crystal; space group; system; method; remark; result
IGZO (ZnInGaO4); R3m; interstitial Fe, ordered structure, charge state +3, 5 unpaired electrons, free-carrier scattering neglected, defect concentration 1 × 10²⁰ cm⁻³; r2SCAN + T-matrix and Boltzmann transport; "this method missed its lab check on dopants that give free carriers; the defect's scattering is probably a little low; leaves out scattering by the defect's spin or reorientation; the real, disordered material conducts heat much less well"; mean phonon-defect scattering rate (1.5 THz) 9.3 ns⁻¹
wurtzite gallium mononitride; P63mc; Al-Be pair (Al_Ga–Be_Ga), spin magnetic moments of 1 and 0 μB in charge states 0 and -1, respectively; DD-r2SCAN; -; "mass-weighted displacement ΔQ between the charge states (0/-1) 2.76 amu^½ Å; largest displacement of an atom between the charge states (0/-1) 0.47 Å"
GaN in the zinc blende structure with magnesium occupying 18.8% of the cation sites and compensating vacancies at 6.25% of the nitrogen sites; -; unstressed, disorder represented by a single Ga39Mg9N45 quasirandom cell; r2SCAN+rVV10; -; volume per cation site 23.64 Å³
cubic gallium monophosphide; -; Mg-vacancy pair (Mg_Ga–V_P), charge -3, spin 1/2, about Cs symmetry, nucleus: P with 4 Ga at 2.33 to 2.43 Å, 2.43 Å from the atom with the most spin, mean of 2 alike; DFT-HSE06; the isotropic part lacks core polarization; "isotropic ³¹P hyperfine coupling a 64.2 MHz; axial ³¹P hyperfine coupling b (A∥ = a + 2b) 7.39 MHz"
reaction MoO2(acac)2(g) + 1/3 H2O(g) → Mo(s) + 19/3 CO(g) + 11/3 CH4(g); -; acac: acetylacetonate; optB88-vdW//rev-vdW-DF2; this method missed its lab check, putting depositions too far uphill; "electronic reaction energy 7.03 eV; reaction free energy with each gas at 1 bar (200 °C) 0.08 eV; reaction free energy with each gas at 1 bar (300 °C) -1.22 eV; reaction free energy with each gas at 1 bar (400 °C) -2.50 eV"
an adlayer of acac on Al/Cu-terminated θ-CuAl2(101); -; 1.88 nm² cell, acac: acetylacetonate; rev-vdW-DF2; "not checked against measurements; at best metastable in rev-vdW-DF2; lies above a mixture of thinner and denser layers in rev-vdW-DF2"; mean formation energy per adsorbate (2.7 per nm², against CH4(g), H2O(g) and H2(g)) 3.63 eV
o-hafnium(IV) oxide; Pca21; C-Sc pair (C_O–Sc_Hf), charge 0, spin 1/2, on the O site with 3 Hf at a mean 2.10 Å, about C1 symmetry, nucleus: Sc with 6 O at 2.05 to 2.31 Å and 1 C at 2.21 Å, part of the defect, 2.21 Å from the atom with the most spin; PBEsol on HSE06 geometries; "this charge is never the stable one; the electron may be partly the host's own"; net spin on the atom (in its Voronoi cell) 0.006 electrons
gaseous CCl2Br; -; name: bromodichloromethyl radical; G0W0@ωB97X-D3(BJ)//ωB97X-D3(BJ); not checked against measurements; "binding energy of occupied level 1 (counted from the highest, with levels of like energy grouped) 8.6 eV; binding energy of occupied level 2 (counted from the highest, with levels of like energy grouped) 11.2 eV; binding energy of occupied level 3 (counted from the highest, with levels of like energy grouped) 11.4 eV; binding energy of occupied level 4 (counted from the highest, with levels of like energy grouped) 11.8 eV; binding energy of occupied level 5 (counted from the highest, with levels of like energy grouped) 12.3 eV; binding energy of occupied level 6 (counted from the highest, with levels of like energy grouped) 12.6 eV"
monoclinic gallium sesquioxide; -; Zn-vacancy pair (Zn_Ga–V_O), most stable configuration of each charge state; DFT-HSE06; not checked against measurements; "lowest principal value of the elastic dipole (positive if it expands the crystal) (charge +1, Fermi level at the valence band top) 1.8 eV; middle principal value of the elastic dipole (positive if it expands the crystal) (charge +1, Fermi level at the valence band top) 6.7 eV; highest principal value of the elastic dipole (positive if it expands the crystal) (charge +1, Fermi level at the valence band top) 8.0 eV"
hydroxylated wurtzite ZnO(0001), with 5.6 bridging OH per nm²; -; "surface O atom (bonded to Zn, and to Si of the adsorbate; accepting an H bond from O; 0.6 Å above the adsorbate-free surface's top heavy atom) beside reacted SiHCl3 (split into Cl2HSi (on O) and Cl (on Zn)), coverage 0.92 per nm²"; PBEsol ΔSCF on r2SCAN+rVV10 geometries; "its lab check passed, but had no case like this; the slab has an unscreened polarization field; the slab's own field lowers the top's lines by roughly 0.2 eV against the substrate's; other products may be lower"; "core-level O 1s binding energy (from the vacuum level of the adsorbate-free surface, calibrated to one measured line) 534.26 eV; core-level O 1s binding-energy shift (relative to the substrate's own line) 0.74 eV"
step (CH3)2NNH2* → CH3N(CH2)NH2* + H* on hfac-precovered Rh(111) (1.3 hfac/nm²); -; 1.57 nm² cell, hfac: hexafluoroacetylacetonate; optB88-vdW//rev-vdW-DF2; the same calculation in rev-vdW-DF2 missed its lab check on clean surfaces' barriers; activation barrier from the adsorbed reactant 0.80 eV
hydroxylated α-Al2O3(0001), with 5.1 terminal OH and 5.1 bridging OH per nm²; -; "Cl atom (no bond to the surface; accepting 3 H bonds from O) of reacted HCl (split into Cl (with no bond to the surface) and H (on O)), coverage 0.73 per nm²"; r2SCAN+rVV10; other products may be lower; "shortest hydrogen-bond length from H to its acceptor (accepted from O) 1.76 Å; height above the adsorbate-free surface's top heavy atom 1.0 Å"